At the GGA-PBEsol level, cubic Cu3Rh intermetallic (Pm-3m) shows a mixing energy relative to Rh and Cu in the Fm-3m structure of 57.99 meV/atom, a ν_VRH of 0.381, a longitudinal acoustic velocity (polycrystalline average) of 5.051 km/s, a polycrystalline transverse sound velocity of 2.215 km/s and a Debye temperature from elastic constants of 325.3 K.